{"formula": "Co", "sg": "Fm-3m", "case": "C-C pair (interstitial C), 108-site supercell, 4.33 Å apart, sharing no host neighbours, each C beside 6 Co", "xc": "DFT-r2SCAN", "local magnetic moment on C [μ_B]": 0.14}